DFT results

DFT (PBE) gives Sr₃Co₄Sb₄ (Fmm2, No. 42) a unit-cell edge length a of 11.17 Å, a unit-cell parameter b of 11.20 Å and a unit cell dimension c of 7.910 Å.